First-principles data

amorphous SiO₂ surface with 4.1 OH groups per nm², band of the Si-O stretch of OH bonded to Si (mixed with the bend of OH bonded to Si; Si-O stretch of O bonded to Hf and Si; the higher in wavenumber of 2 such; 2 modes per cell) at the reacting site before the step O-H* + (O)2Hf(C5H5)(NMe2)* → (O)3Hf(C5H5)* + HNMe2 (earlier: HfCp(NMe2)3 binds at O-H and loses NMe2 as HNMe2, then the grafted group loses NMe2 as HNMe2 to another O-H), lateral cell size 1.5 nm²; r2SCAN+rVV10 (remark: such values missed their lab check in r2SCAN+rVV10; one small patch, and a learned potential made the glass); intensity-weighted harmonic frequency ΣI_iω_i/ΣI_i 982 cm-1